When SrTiO3 in Amm2 (-3% uniaxial strain along [001]) is calculated with rigid-ion Morse (force field) (remark: doubtful), the E_strained − E_unstrained is 9.278 meV atom⁻¹ and the axial stress under uniaxial loading (tensile positive) is -8.350 GPa.